| compound | space group | theory | remark | magnetization M [μB/atom] |
|---|---|---|---|---|
| PrNi2Si2 | I4/mmm | GGA-PBE | 4f moments left out | 0.00 |
| KCaBi | Pnma | r2SCAN+rVV10 | - | 0.00 |
| CaTaN2 | R-3m | GGA-PBE | - | 0.00 |
| TcNi6Ga | P4/mmm | GGA-PBEsol | - | 0.00 |
| NbI2Br3 | P6_3/mmc | optB86b-vdW | - | 0.00 |
| Lu2CTe | R-3m | r²SCAN | - | 0.00 |
| AgTaO3 | R-3c | r2SCAN+rVV10 | - | 0.00 |
| LiLuO2 | P3m1 | HSE | - | 0.00 |
| YGa2 | I41/amd | r²SCAN | - | 0.00 |
| SrMgScF7 | Cmc2_1 | r2SCAN+rVV10 | - | 0.00 |
| Ca3TaSb5 | P6_3/mcm | r²SCAN | - | 0.00 |
| NaMgAlO3 | C2/m | r²SCAN | - | 0.00 |